Calculated properties

r2SCAN+rVV10 run on initially adsorbate-free monoclinic HfO2(001) (restructured, HBr uptake of 8.5 molecules nm⁻²), 1.05 nm² cell (remark: a rebuilt layer, which a real surface needn't reach; from a provisional projection) finished: mean ICOHP of the intact back bonds to O before the modification (lifted surface Hf bonded to 5 Br of the added atoms) = -7.50 eV, mean ICOHP of the intact back bonds to O after the modification (lifted surface Hf bonded to 5 Br of the added atoms) = -4.18 eV
r2SCAN+rVV10 run on amorphous InGaZnO4 with 7.7 HF nm⁻² adsorbed on the clean surface, 1.16 nm² cell (remark: a rebuilt layer, which a real surface needn't reach; from a provisional projection; one patch of a glass that a learned potential made) finished: mean ICOHP of the intact back bonds to O before the modification (surface Ga bonded to 2 F of the added atoms) = -5.70 eV, mean ICOHP of the intact back bonds to O after the modification (surface Ga bonded to 2 F of the added atoms) = -5.30 eV
r2SCAN+rVV10 run on a-TiO2(101) (a = anatase), initially bare, with 5.2 O per nm² each replaced by 2 Br, 1.16 nm² cell (remark: a rebuilt layer, which a real surface needn't reach; from a provisional projection) finished: mean ICOHP of the intact back bonds to O before the modification (surface Ti bonded to 1 Br of the added atoms) = -4.20 eV, mean ICOHP of the intact back bonds to O after the modification (surface Ti bonded to 1 Br of the added atoms) = -4.17 eV